crystal	space group	functional	result
ordered Mg$_{0.5}$Zn$_{0.5}$Au	I$\bar{4}$m2, #119	r2SCAN	nearest neighbours (Au–Zn) 2.77 Å; nearest neighbours (Mg–Au) 2.77 Å
Sc$_{12}$Co$_{5}$Sb	Immm, #71	r2SCAN	field gradient Vzz (Sb) -4.21 ×10²¹ V/m²; field gradient's asymmetry (Sb) 0.68; quadrupole coupling size (Sb) 55.3 MHz; highest NQR line (Sb) 15.4 MHz
Sr$_{2}$ZnTaO$_{6}$	C2/m, #12	r2SCAN	mean Bader basin volume (Sr) 15.9 Å³; mean Bader basin volume (Zn) 7.9 Å³; mean Bader basin volume (Ta) 8.8 Å³; mean Bader basin volume (O) 12.9 Å³
CaScInGa	P4mm, #99	r2SCAN	interband ε2 (0.5 eV) 19; interband ε2 (0.75 eV) 28; interband ε2 (1 eV) 23; interband ε2 (1.25 eV) 22; interband ε2 (1.5 eV) 23; interband ε2 (2 eV) 23
Rb$_{3}$Y$_{2}$HfS$_{6}$	C2/m, #12	r2SCAN+rVV10	nearest neighbours (Hf–S) 2.60 Å; nearest neighbours (Y–S) 2.75 Å; nearest neighbours (Rb–S) 3.22 Å
Ba8HfTi7O24	I4mm	r2SCAN	mean Bader basin volume (Ba) 20.7 Å³; mean Bader basin volume (Hf) 9.7 Å³; mean Bader basin volume (Ti) 7.1 Å³; mean Bader basin volume (O) 12.5 Å³
La$_{3}$Ga$_{2}$	C2/c, #15	r2SCAN	elastic constant (C46) 4.3 GPa
Ca$_{3}$Ir$_{2}$As$_{3}$	Cmcm, #63	r2SCAN	states at the Fermi level 0.46 per eV per atom
Ti$_{2}$Rh$_{3}$Pd$_{3}$	Pmmm, #47	r2SCAN	absorption of a small sphere in water (400 to 700 nm) 7.4 μm²/μm³; absorption of a small sphere in water (700 to 1350 nm) 2.6 μm²/μm³
CsRbInCl$_{3}$	C2/m, #12	r2SCAN+rVV10	volume 36 Å³/atom
La$_{3}$ScP$_{5}$	P6$_{3}$/mcm, #193	r2SCAN	nearest neighbours (Sc–P) 2.65 Å; nearest neighbours (P–P) 2.95 Å; nearest neighbours (La–P) 2.96 Å
Ga$_{2}$S$_{3}$	Imm2, #44	r2SCAN	mean Bader basin volume (Ga) 12.6 Å³; mean Bader basin volume (S) 28.2 Å³